DFT results

At the BEEF-vdW level, Al6PSb5 in Pmmm (at 6 GPa) shows an atomic volume of 20 Å³/atom.